{"compound": "MnFe3", "space_group": "R-3m", "system": "-1.2% uniaxial strain along [0001]", "method": "MEAM (force field)", "strain energy Es [meV per atom]": 1.565, "uniaxial stress (+ tensile, − compressive) [GPa]": -3.569}
{"compound": "trigonal Ge4SiC", "space_group": "P3m1", "system": "(0001) biaxial strain, ε∥ = -3%, ε⊥ = 0", "method": "PET-MAD-S 1.6 (machine-learned potential)", "strain energy Es [meV per atom]": 21.93, "average of the two in-plane principal stresses (tension taken as positive) [GPa]": -6.808}
{"compound": "RhAg3Cu4", "space_group": "P2/m", "system": "+2.4% biaxial strain in the (001) plane, other dimensions held", "method": "PET-OMAD-S (machine-learned potential)", "strain energy Es [meV per atom]": 15.68, "average of the two in-plane principal stresses (tension taken as positive) [GPa]": 7.086}
{"compound": "tetragonal Mg2PdAl", "space_group": "P4/mmm", "system": "-1.2% strain applied along the [100] axis", "method": "MACE-MPA-0 (machine-learned potential)", "strain energy Es [meV per atom]": 0.342, "uniaxial stress (+ tensile, − compressive) [GPa]": -0.512}
{"compound": "trigonal Ni5AgIn9", "space_group": "P31m", "system": "biaxially strained by +2% in the (0001) plane", "method": "DFT-r2SCAN", "remark": "doubtful", "strain energy Es [meV per atom]": 8.632}
{"compound": "orthorhombic TaNb11", "space_group": "Immm", "system": "biaxially strained by -0.5% in the (010) plane", "method": "MACE-MPA-0 (machine-learned potential)", "strain energy Es [meV per atom]": 0.570, "average of the two in-plane principal stresses (tension taken as positive) [GPa]": -1.043}
{"compound": "stannite Cu2ZnGeS4", "space_group": "I-42m", "system": "+4.5% shear strain between [001] and [100]", "method": "LAK", "strain energy Es [meV per atom]": 6.313, "stress in shear [GPa]": 2.284}
{"compound": "cubic ordered RbMg0.5Cd0.5F3", "space_group": "Fm-3m", "system": "biaxially strained by +1% in the (001) plane", "method": "SevenNet-l3i5+D3(BJ) (machine-learned potential)", "strain energy Es [meV per atom]": 1.262, "average of the two in-plane principal stresses (tension taken as positive) [GPa]": 1.269}
{"compound": "MgZn6Se5Te2", "space_group": "R3m", "system": "-0.8% biaxial strain in the (0001) plane", "method": "DFT-PBEsol", "strain energy Es [meV per atom]": 1.247, "average of the two in-plane principal stresses (tension taken as positive) [GPa]": -0.912}
{"compound": "orthorhombic NbV3Mo2Si2", "space_group": "Pmm2", "system": "+1.5% axial strain along [010] at fixed cross-section", "method": "MACE-MPA-0 (machine-learned potential)", "strain energy Es [meV per atom]": 3.865, "uniaxial stress (+ tensile, − compressive) [GPa]": 5.614}
{"compound": "pre-perovskite PbTiO3", "space_group": "I4/m", "system": "-2.4% uniaxial strain along [001]", "method": "DFT-r2SCAN", "strain energy Es [meV per atom]": 4.487, "uniaxial stress (+ tensile, − compressive) [GPa]": -3.956}
{"compound": "trigonal ordered In0.75Al0.25P0.5Sb0.5", "space_group": "P3m1", "system": "biaxially strained by +1% in the (10-10) plane", "method": "DFT-PBEsol", "strain energy Es [meV per atom]": 1.660, "average of the two in-plane principal stresses (tension taken as positive) [GPa]": 0.984}